compound  symmetry  system  method  remark  result
Cs2 I2 Na2 O1  No. 139  -  HSE  -  calculated band gap 2.81 eV
Kr  No. 194  at p = 3 GPa  r2SCAN+D3(BJ)  -  volume 33.8 Å³ per atom
Ca2Zn2Sb2O  P63/mmc  -  r²SCAN  without LO-TO splitting  highest zone-center phonon frequency 595 cm⁻¹
Ag4 As1 O12 P1 Ta2  No. 1  -  SevenNet-l3i5 (machine-learned potential)  -  transverse speed of sound in a polycrystal 1.814 km/s; elastic Debye temperature 246.6 K